Rh4Pt (I4/m, no. 87) / HSE06 hybrid DFT / computed band gap Eg: 0.00 eV
ZnBH5 (C2/c, no. 15) / B3PW91 / computed Eg^dir: 4.153 eV